Calculated properties

With rev-vdW-DF2, we obtain for the decomposition of surface-bound O2 to 2 surface-bound oxygen atoms on Rh(211) already carrying 5.6 Cl per nm² (A = 1.07 nm²) (remark: the saddle is mainly another motion than the bond's breaking) a stretched O–O distance of the dissociating bond in the transition state of 1.38 Å, a transition-state imaginary-mode wavenumber with immobile slab atoms, sign dropped of 74 1/cm, a Q_ads^TS (Bader, net) of -0.66 e and a ZPE correction to the forward barrier of -0.01 eV.